reaction WOCl4(g) + CO(g) → W(s) + CO2(g) + 2 Cl2(g)
functional: rev-vdW-DF2
remark: this method missed its lab check, putting depositions too far uphill
ZPE-uncorrected reaction energy (electronic energies only): 4.00 eV
free energy of reaction, ΔG_r, at 200 °C and a partial pressure of 1 bar for each gas: 3.53 eV
free energy of reaction, ΔG_r, at 300 °C and a partial pressure of 1 bar for each gas: 3.43 eV
free energy of reaction, ΔG_r, at 400 °C and a partial pressure of 1 bar for each gas: 3.33 eV

reaction Ru(hfac)2(CO)2(g) + 12 O3(g) + 5 H2(g) → Ru(s) + 6 CO2(g) + 6 CO(g) + 12 O2(g) + 12 HF(g), hfac: hexafluoroacetylacetonate
functional: optB88-vdW//rev-vdW-DF2
remark: this method missed its lab check, putting depositions too far uphill
ZPE-uncorrected reaction energy (electronic energies only): -40.15 eV
free energy of reaction, ΔG_r, at 200 °C and a partial pressure of 1 bar for each gas: -53.48 eV
free energy of reaction, ΔG_r, at 300 °C and a partial pressure of 1 bar for each gas: -56.29 eV
free energy of reaction, ΔG_r, at 400 °C and a partial pressure of 1 bar for each gas: -59.05 eV

the reaction 7 Al(CH3CH(CH2)CH3)3(g) + ZrCl4(g) → ZrAl3(s) + 4 Al(CH3CH(CH2)CH3)2Cl(g) + 13 CH3C(CH2)CH3(g) + 13/2 H2(g)
functional: r²SCAN+rVV10//rev-vdW-DF2
remark: this method missed its lab check, putting depositions too far uphill
ZPE-uncorrected reaction energy (electronic energies only): 8.90 eV
free energy of reaction, ΔG_r, at 200 °C and a partial pressure of 1 bar for each gas: -3.95 eV
free energy of reaction, ΔG_r, at 300 °C and a partial pressure of 1 bar for each gas: -6.24 eV
free energy of reaction, ΔG_r, at 400 °C and a partial pressure of 1 bar for each gas: -8.54 eV

reaction Ru(C6H6)(chd)(g) + 6 Al(C2H5)3(g) → RuAl6(s) + 2 C6H6(g) + 9 C2H4(g) + 9 C2H6(g) + H2(g), chd: 1,3-cyclohexadiene
functional: r²SCAN+rVV10//rev-vdW-DF2
remark: this method missed its lab check, putting depositions too far uphill
ZPE-uncorrected reaction energy (electronic energies only): -1.78 eV
free energy of reaction, ΔG_r, at 200 °C and a partial pressure of 1 bar for each gas: -10.60 eV
free energy of reaction, ΔG_r, at 300 °C and a partial pressure of 1 bar for each gas: -12.30 eV
free energy of reaction, ΔG_r, at 400 °C and a partial pressure of 1 bar for each gas: -13.95 eV

reaction Ir(cod)Cp(g) + 1/2 CH3OH(g) → Ir(s) + cod(g) + CpH(g) + 1/2 HCHO(g), cod: 1,5-cyclooctadiene
functional: r²SCAN+rVV10//rev-vdW-DF2
remark: this method missed its lab check, putting depositions too far uphill
ZPE-uncorrected reaction energy (electronic energies only): 0.59 eV
free energy of reaction, ΔG_r, at 200 °C and a partial pressure of 1 bar for each gas: -0.42 eV
free energy of reaction, ΔG_r, at 300 °C and a partial pressure of 1 bar for each gas: -0.61 eV
free energy of reaction, ΔG_r, at 400 °C and a partial pressure of 1 bar for each gas: -0.80 eV

net deposition reaction 5TiI4(g) + 23SiH3N(CH3)2(g) = Ti5Si3(s) + 23CH3NCH2(g) + 20SiH3I(g) + 16H2(g)
functional: r²SCAN+rVV10//rev-vdW-DF2
remark: this method missed its lab check, putting depositions too far uphill
ZPE-uncorrected reaction energy (electronic energies only): 40.40 eV
free energy of reaction, ΔG_r, at 200 °C and a partial pressure of 1 bar for each gas: 15.82 eV
free energy of reaction, ΔG_r, at 300 °C and a partial pressure of 1 bar for each gas: 11.64 eV
free energy of reaction, ΔG_r, at 400 °C and a partial pressure of 1 bar for each gas: 7.43 eV

reaction Zr(N(CH3)2)3Cp(g) + 9/2 SiH2Cl2(g) → ZrSi2(s) + 3 CH3NCH2(g) + 5/2 SiCl2(g) + 5/2 C2H4(g) + 3/2 H2(g) + 4 HCl(g)
functional: optB88-vdW//rev-vdW-DF2
remark: this method missed its lab check, putting depositions too far uphill
ZPE-uncorrected reaction energy (electronic energies only): 10.77 eV
free energy of reaction, ΔG_r, at 200 °C and a partial pressure of 1 bar for each gas: 4.76 eV
free energy of reaction, ΔG_r, at 300 °C and a partial pressure of 1 bar for each gas: 3.60 eV
free energy of reaction, ΔG_r, at 400 °C and a partial pressure of 1 bar for each gas: 2.45 eV

reaction Cu(hfac)2(g) + 21/8 O2(g) → Cu(s) + 5/2 CF4(g) + 7/4 CO2(g) + 23/4 CO(g) + 2 HF(g), hfac: hexafluoroacetylacetonate
functional: optB88-vdW//rev-vdW-DF2
remark: this method missed its lab check, putting depositions too far uphill
ZPE-uncorrected reaction energy (electronic energies only): -7.91 eV
free energy of reaction, ΔG_r, at 200 °C and a partial pressure of 1 bar for each gas: -14.66 eV
free energy of reaction, ΔG_r, at 300 °C and a partial pressure of 1 bar for each gas: -15.95 eV
free energy of reaction, ΔG_r, at 400 °C and a partial pressure of 1 bar for each gas: -17.23 eV

reaction Ru(acac)3(g) + 4 Al(CH3CH(CH2)CH3)3(g) → RuAl(s) + 3 Al(CH3CH(CH2)CH3)2(acac)(g) + 6 CH3C(CH2)CH3(g) + 3 H2(g), acac: acetylacetonate
functional: r²SCAN+rVV10//rev-vdW-DF2
remark: this method missed its lab check, putting depositions too far uphill
ZPE-uncorrected reaction energy (electronic energies only): -3.88 eV
free energy of reaction, ΔG_r, at 200 °C and a partial pressure of 1 bar for each gas: -9.46 eV
free energy of reaction, ΔG_r, at 300 °C and a partial pressure of 1 bar for each gas: -10.45 eV
free energy of reaction, ΔG_r, at 400 °C and a partial pressure of 1 bar for each gas: -11.44 eV

reaction 3 Mo(C6H6)2(g) + SiHCl3(g) + H2(g) → Mo3Si(s) + 6 C6H6(g) + 3 HCl(g)
functional: r²SCAN+rVV10//rev-vdW-DF2
remark: this method missed its lab check, putting depositions too far uphill
ZPE-uncorrected reaction energy (electronic energies only): -3.38 eV
free energy of reaction, ΔG_r, at 200 °C and a partial pressure of 1 bar for each gas: -6.33 eV
free energy of reaction, ΔG_r, at 300 °C and a partial pressure of 1 bar for each gas: -6.94 eV
free energy of reaction, ΔG_r, at 400 °C and a partial pressure of 1 bar for each gas: -7.55 eV

reaction Pt(acac)2(g) + Si2H6(g) → Pt(s) + 2 SiH3OC(CH3)(CHC(CH3)(O))(g), acac: acetylacetonate
functional: rev-vdW-DF2
remark: this method missed its lab check, putting depositions too far uphill
ZPE-uncorrected reaction energy (electronic energies only): -2.07 eV
free energy of reaction, ΔG_r, at 200 °C and a partial pressure of 1 bar for each gas: -2.13 eV
free energy of reaction, ΔG_r, at 300 °C and a partial pressure of 1 bar for each gas: -2.15 eV
free energy of reaction, ΔG_r, at 400 °C and a partial pressure of 1 bar for each gas: -2.17 eV

reaction Mo(CH2CHCHCH2)3(g) + 2 (CH3)3CNH2(g) → Mo(s) + 2 CH3C(CH2)CH3(g) + 4 CH3CHCH2(g) + N2(g)
functional: r²SCAN+rVV10//rev-vdW-DF2
remark: this method missed its lab check, putting depositions too far uphill
ZPE-uncorrected reaction energy (electronic energies only): 0.73 eV
free energy of reaction, ΔG_r, at 200 °C and a partial pressure of 1 bar for each gas: -3.28 eV
free energy of reaction, ΔG_r, at 300 °C and a partial pressure of 1 bar for each gas: -4.04 eV
free energy of reaction, ΔG_r, at 400 °C and a partial pressure of 1 bar for each gas: -4.80 eV